r2SCAN+rVV10//rev-vdW-DF2 predicts that IrO(CH2CHCH2)/Ir(100) (remark: the same calculation in rev-vdW-DF2 missed its lab check) has a ΔE_f [Ir(s), CH4(g), H2O(g), H2(g) reference] of 2.65 eV.